Calculated properties

According to PBE0-D3(BJ) on r2SCAN+rVV10 geometries, the reaction Si-N + HCl → Si-Cl + H-N of one molecule with one Si-N bond in hydrogenated amorphous SiCN with 39 atomic percent hydrogen (simulated as Si$_{36}$N$_{22}$C$_{28}$H$_{54}$) (single representative site, d(Si–N) = 1.77 Å, attacked Si coordination: 3 N + 1 C, leaving N coordination: 3 Si, ∠Si–N–Si = 118° and 122° to the breaking bond) (remark: the glass is a bond-switching model) has a calculated gamma-point energy gap of the simulation cell before exposure to the molecule of 5.49 eV and a calculated cell bandgap at the Γ point after the reaction of 5.67 eV. According to PBE0-D3(BJ) on r2SCAN+rVV10 geometries, the reaction Si-N + HBr → Si-Br + H-N of one molecule with one Si-N bond in amorphous Si2N2O (at one 1.76 Å bond picked as typical, with the attacked Si bonded to 1 O and 3 N, and the leaving N to 3 Si at angles of 134° and 139° to the bond) (remark: a learned potential made the glass; the molecule splits at another bond first) has a calculated cell bandgap at the Γ point after the reaction of 5.80 eV. At the PBE0-D3(BJ) on r2SCAN+rVV10 geometries level, the reaction Si-O + HCl → Si-Cl + H-O of one molecule with one Si-O bond in phosphosilicate glass (P/Si molar ratio 0.125, simulated as Si$_{32}$P$_{4}$O$_{74}$) (for one representative 1.61 Å Si–O bond, attacked Si coordinated by 4 O, leaving O by 2 Si, Si–O–Si angle 158°) (remark: the glass is a bond-switching model) shows a calculated gamma-point energy gap of the simulation cell before exposure to the molecule of 7.79 eV, a calculated supercell band gap at Γ with the unreacted molecule nearby of 7.88 eV, a calculated zone-center band gap of the transition-state supercell of 7.21 eV and a calculated cell bandgap at the Γ point after the reaction of 7.91 eV. According to PBE0-D3(BJ) on r2SCAN+rVV10 geometries, the reaction Si-CH3 + CH3OH → Si-OCH3 + CH4 of one molecule with one Si-CH3 bond in organosilica glass (SiCOH) with Si:CH3 = 3:2 (model composition Si$_{27}$C$_{18}$O$_{45}$H$_{54}$) (at one 1.84 Å bond picked for a low transition state and for a low product, with the attacked Si bonded to 3 O and 1 C, and the leaving C to 3 H and 1 Si at angles of 109°, 112° and 112° to the bond) (remark: the glass is a bond-switching model) has a calculated gamma-point energy gap of the simulation cell before exposure to the molecule of 7.97 eV, a calculated supercell band gap at Γ with the unreacted molecule nearby of 6.78 eV, a calculated zone-center band gap of the transition-state supercell of 6.73 eV and a calculated cell bandgap at the Γ point after the reaction of 7.71 eV. According to PBE0-D3(BJ) on r2SCAN+rVV10 geometries, the reaction Si-O + NH3 → Si-NH2 + H-O of one molecule with one Si-O bond in Si$_{28}$B$_{6}$P$_{4}$O$_{75}$ model of BPSG with three B and two P for every 14 Si (for one representative 1.61 Å Si–O bond, attacked Si coordinated by 4 O, leaving O by 2 Si, Si–O–Si angle 139°) (remark: the glass is a bond-switching model; a higher saddle may lie on the way) has a calculated zone-center band gap of the transition-state supercell of 7.32 eV. At the PBE0-D3(BJ) on r2SCAN+rVV10 geometries level, the reaction Si-H + HCl → Si-Cl + H2 of one molecule with one Si-H bond in a-SiC:H with 42 at.% H (modeled as Si$_{40}$C$_{44}$H$_{60}$) (for one typical Si–H bond of length 1.51 Å, with Si bound to 1 H and 3 C and the departing H bound to 1 Si) (remark: the glass is a bond-switching model) shows a calculated gamma-point energy gap of the simulation cell before exposure to the molecule of 4.57 eV, a calculated supercell band gap at Γ with the unreacted molecule nearby of 4.55 eV, a calculated zone-center band gap of the transition-state supercell of 4.13 eV and a calculated cell bandgap at the Γ point after the reaction of 4.54 eV. According to PBE0-D3(BJ) on r2SCAN+rVV10 geometries, the reaction Hf-N + HF → Hf-F + H-N of one molecule with one Hf-N bond in a-Hf$_{2}$Si$_{2}$O$_{5}$N$_{2}$ (site selected as typical, Hf–N distance 2.21 Å, first shell of 5 O and 1 N for the attacked Hf, 1 Si and 3 Hf for the leaving N, Hf–N–neighbor angles 99°, 104°, 120°) (remark: a learned potential made the glass; the molecule splits at another bond first; the attacked bond doesn't fully break) has a calculated cell bandgap at the Γ point after the reaction of 5.47 eV.